Simulation summary

CrMnFe2O6 (P2_1/m) by DFT (r2SCAN) → max. atomic spin moment m_s 4.010 μB
NaLiMg2F6 (Amm2), at 10 GPa by MS2 → CBM effective mass 0.57 m_0
TaVSe5 (I4mm), at 1 GPa by DFT-LDA → DOS near E_F (about ±0.2 eV) 0.649 states/eV per atom
ScAl3N4 (P3m1) by DFT (PBEsol) → average volume per atom 11.4 Å³/atom
Sr2ZrNbO6 (I4/m), -1.2% (100) biaxial strain by DFT (PBE) → unit-cell edge length c 8.187 Å, theoretical density 5.570 g/cc, average nearest-neighbor distance 2.151 Å, smallest first-neighbour distance of oxygen 2.013 Å, longest O–neighbour distance in the first coordination sphere 2.109 Å, perpendicular strain ε_⊥ along the (100) normal 1.038 %
Sc2Cr4O9 (Pbam) by PBE+U → max. atomic spin moment m_s 2.940 μB
GaSb-I, +1% (001) biaxial strain by DFT (PBEsol) → lowest ω_opt(Γ) (< 0 if imaginary) 216.8 1/cm
InSbSeTe2 (R3m), -4.5% biaxial strain parallel to (0001), zero out-of-plane strain by PET-MAD-S 1.6+D3(BJ) (machine-learned potential) → energy relative to the unstrained structure 39.18 meV/atom, average in-plane stress (σ_xx + σ_yy)/2 (tensile > 0) -5.183 GPa
Li2AuSb (F-43m) by DFT (PBE) → DOS near E_F (about ±0.2 eV) 0.088 states/eV per atom
Al8P3As5 (Amm2) by DFT (r2SCAN) → computed energy gap 1.71 eV
NaAsF4 (R-3m) by r2SCAN+D3(BJ) → harmonic mean of the directional hole effective masses 3.418 m_0
TaHfN (P31m) by DFT-LDA (remark: doubtful: it includes the strain energy of another functional's geometry) → formation energy per atom -1.53 eV atom⁻¹